GGA-PBE predicts that the (11-20) trigonal WMoC surface in P3m1 (slab thickness = 6.1 Å) (remark: doubtful: it includes the strain energy of another functional's geometry) has a surface energy per unit area of 3.14 J m-2. Experiment gives Au (Fm-3m) a mean surface energy of 1.41 J/m² (at melting point, in vacuum, zero creep). PET-OMat-S (machine-learned potential) gives the (111) body-centered cubic Au surface (slab thickness = 3.7 Å) a surface energy per unit area of 0.98 J m-2. PET-OMat-S (machine-learned potential) gives the (11-20) surface of Pb4SnS5 in R-3m (4.2 Å film) a surface energy per unit area of 0.16 J m-2. r²SCAN+rVV10 gives the (101) tetragonal CoSn<sub>2</sub> surface in I4/mcm (slab thickness = 6.1 Å) a surface energy per unit area of 1.02 J m-2. GGA-PBE predicts that the (110) tetragonal Fe<sub>2</sub>CoAl surface in P4/mmm (slab thickness = 5.7 Å) (remark: doubtful: it includes the strain energy of another functional's geometry) has a surface energy per unit area of 2.16 J m-2. GGA-PBEsol predicts that the (100) monoclinic Sr<sub>2</sub>MgB<sub>2</sub>S<sub>6</sub> surface in C2/m (slab thickness = 4.8 Å) has a surface energy per unit area of 0.53 J m-2. GGA-PBE predicts that the (100) orthorhombic NiSi surface in Pnma (slab thickness = 5.1 Å) (remark: doubtful: it includes the strain energy of another functional's geometry) has a surface energy per unit area of 2.06 J m-2. GGA-PBEsol predicts that the (110) tetragonal MgZnO<sub>2</sub> surface in P4/mmm (slab thickness = 6.4 Å) has a surface energy per unit area of 0.86 J m-2. EAM (force field) predicts that the (110) cubic NiAg surface in Pm-3m (slab thickness = 8.5 Å) has a surface energy per unit area of 1.06 J m-2. WC gives the (001) rocksalt AlAs surface (slab thickness = 13.1 Å) (remark: doubtful: it includes the strain energy of another functional's geometry) a surface energy per unit area of 0.53 J m-2. GGA-PBEsol predicts that the (110) cubic LiIn surface in Pm-3m (slab thickness = 14.2 Å) has a surface energy per unit area of 0.49 J m-2. r²SCAN gives the (11-20) rhombohedral GeSiCSn surface in R3m (slab thickness = 7.5 Å) a surface energy per unit area of 1.25 J m-2. Experimentally, Ni (Fm-3m) has a mean surface energy of 2.28 J/m² (solid-vapor surface). WC predicts that the (111) fcc Ni surface (slab thickness = 16.3 Å) (remark: doubtful: it includes the strain energy of another functional's geometry) has a surface energy per unit area of 2.26 J m-2. PBEsol+D3(BJ) gives the (11-20) surface of α-NaAlO2 in R-3m (5.7 Å film) (remark: doubtful: it includes the strain energy of another functional's geometry) a surface energy per unit area of 2.20 J m-2. PBE+D3(BJ) gives the (100) tetragonal LaTeF surface in P4/nmm (slab thickness = 6.4 Å) (remark: doubtful: it includes the strain energy of another functional's geometry) a surface energy per unit area of 0.92 J m-2. r²SCAN predicts that the (100) tetragonal YSc<sub>2</sub>InN<sub>4</sub> surface in I4/mmm (slab thickness = 4.6 Å) has a surface energy per unit area of 1.02 J m-2.